{"compound": "Li₂B₄O₇", "space_group": "I4₁cd, tetragonal", "method": "DFT-r2SCAN", "shear modulus G [GPa]": 46, "Young's modulus of elasticity [GPa]": 100}
{"compound": "Al₆GaCuLa₂", "space_group": "P4mm, tetragonal", "method": "DFT-r2SCAN", "ρ_calc [g/cm³]": 4.73, "energy relative to competing phases [meV atom⁻¹]": -2, "crystal binding energy relative to isolated atoms [eV/atom]": 4.11, "DOS at the Fermi level [per eV per atom]": 0.28}
{"compound": "PdNbTa", "space_group": "P4/nmm, tetragonal", "method": "the RPA on the bulk modulus (on r²SCAN's orbitals)", "RPA bulk modulus [GPa]": 208}
{"compound": "GaFe₄V₃", "space_group": "Im-3m, cubic", "method": "DFT-r2SCAN", "heat of formation [eV/atom]": -0.04}
{"compound": "NiSn2O5", "space_group": "Pm", "method": "r²SCAN+U+rVV10", "volume per atom [Å^3/atom]": 11.5}
{"compound": "WTi₂O₆", "space_group": "Pmn2₁, orthorhombic", "method": "r²SCAN+U", "calculated electronic band gap [eV]": 1.14}
{"compound": "B₅AsN₄", "space_group": "P-3m1, trigonal", "method": "r²SCAN+rVV10", "volume per atom [Å^3/atom]": 10.4}
{"compound": "Fe₂AsP", "space_group": "P2₁/m, monoclinic", "method": "DFT-PBEsol", "B0 [GPa]": 202}